DFT results

* Mg3Zn2Cd3Se8 (space group Pm): HSE06@PBE theoretical lowest direct band-gap energy E_dir 2.122 eV